DFT results

With PBE, we obtain for a neutral monovacancy (site 1 of 2) in 4H-Ge (-3% biaxial strain in the (0001) plane, 32-atom supercell) an average outward breathing displacement of the defect's nearest neighbours of -0.430 Å and a largest displacement magnitude among host-lattice atoms of 0.438 Å.
With PBEsol, we obtain for neutral antisite magnesium on the zinc sublattice in ordered Mg₀.₅Zn₀.₅Se (space group R3m) (simulation box of 28 atoms) an average outward breathing displacement of the defect's nearest neighbours of 0.098 Å and a largest displacement magnitude among host-lattice atoms of 0.098 Å.
With PBEsol, we obtain for a neutral oxygen-site vacancy (site 3 of 4) in ordered Cd₀.₂₅Zn₀.₇₅O (space group P3m1) (simulation box of 32 atoms) an average outward breathing displacement of the defect's nearest neighbours of -0.153 Å and a largest displacement magnitude among host-lattice atoms of 0.287 Å.
Calculations on a neutral germanium-site vacancy (site 1 of 2) in hexagonal FeGe (space group P6/mmm) (simulation box of 36 atoms) with PBE yield an average outward breathing displacement of the defect's nearest neighbours of 0.010 Å and a largest displacement magnitude among host-lattice atoms of 0.056 Å.
With PBE, we obtain for a neutral indium-site vacancy in ordered Sc₀.₅In₀.₅N (space group R3̄m) (simulation box of 32 atoms) an average outward breathing displacement of the defect's nearest neighbours of 0.118 Å and a largest displacement magnitude among host-lattice atoms of 0.136 Å.
With PBE, we obtain for a neutral silicon-site vacancy (next to 2 Ge and 2 Si) in SnGeSi₄ (space group Imm2) (simulation box of 30 atoms) an average outward breathing displacement of the defect's nearest neighbours of -0.155 Å and a largest displacement magnitude among host-lattice atoms of 0.272 Å.
With r²SCAN, we obtain for a neutral Cu-on-Bi antisite in BiCu (space group P63/mmc) (32-atom cell) an average outward breathing displacement of the defect's nearest neighbours of -0.134 Å and a largest displacement magnitude among host-lattice atoms of 0.135 Å.
With PBE, we obtain for a neutral phosphorus-site vacancy in potassium zinc phosphide K₄ZnP₂ (space group R3̄m) (simulation box of 28 atoms) an average outward breathing displacement of the defect's nearest neighbours of -0.358 Å and a largest displacement magnitude among host-lattice atoms of 0.358 Å.
Calculations on neutral antisite gallium on the aluminum sublattice (site 1 of 2) in ordered Ga₀.₅Al₀.₅As (space group P1) (simulation box of 36 atoms) with PBE yield an average outward breathing displacement of the defect's nearest neighbours of 0.013 Å and a largest displacement magnitude among host-lattice atoms of 0.014 Å.
Calculations on neutral antisite selenium on the sulfur sublattice in WNbSSe₃ (space group P3m1) (simulation box of 24 atoms) with PBE+D3(BJ) yield an average outward breathing displacement of the defect's nearest neighbours of 0.029 Å and a largest displacement magnitude among host-lattice atoms of 0.029 Å.
With PBE, we obtain for a neutral scandium-site vacancy (site 2 of 2) in yttrium scandium nitride YSc₄N₅ (space group C2/m) (simulation box of 30 atoms) an average outward breathing displacement of the defect's nearest neighbours of 0.180 Å and a largest displacement magnitude among host-lattice atoms of 0.232 Å.
Calculations on a neutral germanium-site vacancy in ordered Si₀.₈₇₅Ge₀.₁₂₅ (space group Cm) (simulation box of 32 atoms) with r²SCAN yield an average outward breathing displacement of the defect's nearest neighbours of 0.393 Å and a largest displacement magnitude among host-lattice atoms of 0.657 Å.